BSE on r²SCAN gives triclinic GeCOF6 in P1 a linear dichroism in C K-edge XAS of 28.10 Mb and an energy of the first C K-edge peak below the conduction band minimum (BSE) of 7.5 eV.
BSE on r²SCAN predicts that trigonal KCOF3 (potassium trifluoromethoxide) in P-3m1 has a linear dichroism in C K-edge XAS of 25.80 Mb and an energy of the first C K-edge peak below the conduction band minimum (BSE) of 5.2 eV.
BSE on r²SCAN gives CH2O2F2·HF in P21 a linear dichroism in C K-edge XAS of 29.30 Mb and an energy of the first C K-edge peak below the conduction band minimum (BSE) of 4.7 eV.
BSE on r²SCAN gives rhombohedral CO2 (carbon dioxide) in R-3m a linear dichroism in C K-edge XAS of 26.30 Mb and an energy of the first C K-edge peak below the conduction band minimum (BSE) of 7.7 eV.